- InGaZnO4 in a low-density amorphous state at 5.24 g/cm³, O atom (bonded to 1 In, 1 Ga and 2 Zn at 1.88 to 2.29 Å), defect-free, quenched sample 1: HSE06 on r2SCAN geometries (remark: such values missed their lab check; a learned potential made the glass) ¹⁷O quadrupole coupling constant (C_Q) 2.04 MHz